Rb3LaIrO6 (space group R-3c); DFT (r2SCAN); magnetic moment per atom: 0.00 μB/atom
monoclinic LiCuZnSiS4(230) slab (space group Pc, #7); DFT (r2SCAN) (remark: perhaps lowered by a distortion); surface energy σ: 0.42 J/m^2
monoclinic CaY4N4 (space group P2/m, #10); DFT (r2SCAN); mean atomic volume: 16.8 A^3/atom
triclinic Co2Mn4O11 (space group P-1, #2); r2SCAN+U; mean atomic volume: 9.1 A^3/atom
triclinic Li3Zn4In2AlS10 (space group P1, #1), P_S defect; the study of a defect (r2SCAN+rVV10, against HSE06's band edges, with one trapped carrier's self-interaction removed); E_form (mid-gap Fermi level, growth conditions favoring the defect): 0.46 eV
hexagonal Cs2B3C13 (space group P6/mmm, #191); DFT (r2SCAN); compression modulus: 94 GPa
delafossite YCuO2 (space group R-3m, #166); r2SCAN+U; magnetic moment per atom: 0.00 μB/atom
CdI2-type hafnium(IV) selenide; r2SCAN+rVV10; elastic shear modulus: 25 GPa; modulus of elasticity in tension: 61 GPa
tetragonal SrPd2As2(111) slab (space group P4/nmm, #129); DFT (r2SCAN); surface energy σ: 0.75 J/m^2
orthorhombic HfTa2Co2CuInSn2(101) slab (space group Imm2, #44), NM calculation; DFT (r2SCAN) (remark: may be polar); surface energy σ: 2.03 J/m^2
tetragonal Mg13Zn7Sb4O28F4 (space group I-42m, #121); hybrid DFT (HSE06); calculated band gap: 3.36 eV
orthorhombic Ti2BN(010) slab (space group Cmcm, #63); the study of adsorption in BEEF-vdW (on RPBE's structures); BEEF-vdW error estimate for E_ads(H): 0.09 eV